* Fe2Pd8Al (C2/m), (001) surface, 11.6 Å film: EAM (force field) surface energy 1.94 J/m2
* silver chromium oxide Ag2CrO2 (P-3m1, #164), (10-10) surface, 5.0 Å film: CHGNet 0.3.0 (machine-learned potential) surface energy 0.72 J/m2